DFT results

With r2SCAN, we obtain for the Pt-Au-Sn compound Pt2AuSn4 (space group R-3m) a density of states within about 0.2 eV of the Fermi level of 0.305 states/eV per atom.
With HSE12, we obtain for the (010) facet of yttrium scandium germanide (YScGe2) (space group Pmc21) (16.7 Å film) a density of states within about 0.2 eV of the Fermi level of 0.387 states/eV per atom.
Calculations on the (101) facet of L10 CuAu (space group P4/mmm) (19.9 Å film) with PBEsol yield a density of states within about 0.2 eV of the Fermi level of 0.279 states/eV per atom.
With WC, we obtain for SrSb2 (space group P21/m) a density of states within about 0.2 eV of the Fermi level of 0.247 states/eV per atom.
Calculations on the (101) facet of Ti-Rh-Pd compound Ti5RhPd4 (space group P4/mmm) (8.4 Å film) with HSE06 yield a density of states within about 0.2 eV of the Fermi level of 0.605 states/eV per atom.
With r2SCAN, we obtain for the (010) facet of La-Y-Bi compound LaY5Bi6 (space group C2/m) (6.7 Å film) a density of states within about 0.2 eV of the Fermi level of 0.455 states/eV per atom.
With optB88-vdW, we obtain for the Hf-Ti-Cu compound HfTiCu (space group P4/nmm) a density of states within about 0.2 eV of the Fermi level of 0.623 states/eV per atom.
Calculations on the (11-20) facet of C40 titanium disilicide (space group P6222) (6.2 Å film) with vdW-DF2 yield a density of states within about 0.2 eV of the Fermi level of 0.723 states/eV per atom.
Calculations on the (110) facet of Zr3CAs (space group Cmcm) (10.0 Å film) with PBEsol yield a density of states within about 0.2 eV of the Fermi level of 0.768 states/eV per atom.
With r2SCAN, we obtain for the (10-10) facet of Cu3Sc3SiGe2 (space group P-62m) (11.1 Å film) a density of states within about 0.2 eV of the Fermi level of 0.271 states/eV per atom.
With r2SCAN+D3(BJ), we obtain for the (11-20) facet of Ag-Au-Cu-Sn compound AgAuCuSn (space group P3m1) (4.2 Å film) (remark: doubtful) a density of states within about 0.2 eV of the Fermi level of 0.339 states/eV per atom.
Calculations on the (10-10) facet of Ba-Cu-Al compound BaCu2Al (space group R-3m) (7.4 Å film) with r2SCAN (remark: doubtful) yield a density of states within about 0.2 eV of the Fermi level of 0.526 states/eV per atom.
With r2SCAN+D3(BJ)+SOC, we obtain for the (001) facet of Mg-Ga-Al compound Mg6Ga5Al (space group Immm) (19.2 Å film) (remark: doubtful) a density of states within about 0.2 eV of the Fermi level of 0.360 states/eV per atom.
With vdW-DF-cx, we obtain for the (100) surface of CaFePN (space group P4/nmm) (3.6 Å film) a density of states within about 0.2 eV of the Fermi level of 0.611 states/eV per atom, a spin polarisation near the Fermi level of -44.71 % and a largest spin moment on one atom of 1.627 μB.
With r2SCAN, we obtain for Ba2Zn (space group I4/mcm) a density of states within about 0.2 eV of the Fermi level of 0.980 states/eV per atom.
With HSE06, we obtain for the (110) facet of Au-Ag compound Au4Ag (space group C2/m) (6.9 Å film) a density of states within about 0.2 eV of the Fermi level of 0.237 states/eV per atom.
With rev-vdW-DF2, we obtain for the (10-10) facet of Mg-Pd-Ga-Al compound Mg3PdGa2Al3 (space group P-62m) (11.9 Å film) a density of states within about 0.2 eV of the Fermi level of 0.357 states/eV per atom.
With HSE06, we obtain for strontium gallium germanide (Sr2Ga2Ge) (space group C2/m) a density of states within about 0.2 eV of the Fermi level of 0.247 states/eV per atom.
Calculations on the (100) facet of Sc-Zn-Ga compound ScZn2Ga2 (space group I4/mmm) (7.8 Å film) with r2SCAN (remark: doubtful) yield a density of states within about 0.2 eV of the Fermi level of 0.583 states/eV per atom.
With PBEsol, we obtain for a (110)-oriented slab of Zr-Nb-Pd compound Zr4NbPd3 (about 7 Å thick, with Pt for the outermost Pd) a density of states within about 0.2 eV of the Fermi level of 1.383 states/eV per atom.
Calculations on the (11-20) facet of niobium copper gallium carbide (Nb4CuGaC2) (space group P-6m2) (7.8 Å film) with r2SCAN yield a density of states within about 0.2 eV of the Fermi level of 0.558 states/eV per atom.
Calculations on an atomically thin sheet of titanium manganese selenide (TiMnSe4) (space group C2/m) (1 layer) with rev-vdW-DF2 yield a density of states within about 0.2 eV of the Fermi level of 0.377 states/eV per atom, a spin polarisation near the Fermi level of -38.93 % and a largest spin moment on one atom of 2.617 μB.
With r2SCAN, we obtain for the Pt-Pd-Ni compound PtPd4Ni4 (space group I4/mmm) a density of states within about 0.2 eV of the Fermi level of 1.150 states/eV per atom, a spin polarisation near the Fermi level of -76.71 % and a largest spin moment on one atom of 0.942 μB.
Calculations on NaPoSe2 (space group I41/amd) with EV93 yield a density of states within about 0.2 eV of the Fermi level of 0.221 states/eV per atom.
Calculations on the (110) facet of Rh-Pd compound Rh5Pd (space group P4/mmm) (7.6 Å film) with LDA yield a density of states within about 0.2 eV of the Fermi level of 1.850 states/eV per atom.
With PBEsol, we obtain for SrRh2Sn2 (space group P4/nmm) a density of states within about 0.2 eV of the Fermi level of 0.540 states/eV per atom, a shear modulus (Hill average) of 29.33 GPa, a Young's modulus (Hill average) of 80.33 GPa, an elastic constant C11 of 136.8 GPa, an elastic constant C12 of 75.36 GPa and an elastic constant C13 of 90.73 GPa.
Calculations on a (001)-oriented slab of La-Pd-Sn compound LaPd4Sn6 (about 10 Å thick (on the ordered crystal's own axes), with Pb for the outermost Sn) with optB88-vdW yield a density of states within about 0.2 eV of the Fermi level of 0.467 states/eV per atom.
With PBEsol, we obtain for yttrium niobium nitride (YNbN2) (space group P63/mmc) a density of states within about 0.2 eV of the Fermi level of 0.021 states/eV per atom, a shear modulus (Hill average) of 169.8 GPa, a Young's modulus (Hill average) of 416.1 GPa, an elastic constant C11 of 458.4 GPa, an elastic constant C12 of 145.1 GPa and an elastic constant C13 of 137.3 GPa.
Calculations on the (11-20) surface of Hf2PSe (space group R3m) (3.6 Å film) with PBEsol (remark: doubtful) yield a density of states within about 0.2 eV of the Fermi level of 0.494 states/eV per atom.
With HSE06, we obtain for the (101) facet of Sc-Ag-Zn compound Sc4AgZn (space group P4/mmm) (9.4 Å film) a density of states within about 0.2 eV of the Fermi level of 0.931 states/eV per atom.
Calculations on copper aluminum selenide (CuAl2Se4) (space group I-42m) with r2SCAN yield a density of states within about 0.2 eV of the Fermi level of 0.580 states/eV per atom.
Calculations on the (110) facet of Mg-Pt-In compound MgPtIn (space group F-43m) (11.1 Å film) with r2SCAN+SOC yield a density of states within about 0.2 eV of the Fermi level of 0.461 states/eV per atom.